| Crystal | Case | Theory | Remark | Result |
|---|---|---|---|---|
| H-terminated Si(001)-(2×1) stepped surface whose SB step edges are not rebonded | reaction Si3H8(g) + H* → Si2H5* + SiH4(g) (exchange with a surface group; the molecule's Si atom gives one of its own H atoms to the leaving group, and takes the surface's) at a surface Si atom at a step's edge, 4.73 nm² surface cell | r2SCAN+rVV10 | not checked against measurements | activation barrier from the adsorbed state 1.67 eV; ETS relative to separated reactants 1.31 eV; energy barrier of the reverse surface reaction, from adsorbed products 1.67 eV; overall energy barrier including desorption (largest rise from any state to a later one) 1.67 eV |
| a-SiO2 slab with 4.1 surface OH per nm² | reaction benzaldehyde → C7H6O* (in which the surface's O-Si bond parts), 1.45 nm² supercell | HSE06-D3(BJ)//r2SCAN+rVV10 | r2SCAN+rVV10 missed its lab check on barriers; one patch of a glass that a learned potential made; the slab has a lower form | Ea from the adsorbed state 2.19 eV; ETS relative to the separated reactants 0.77 eV |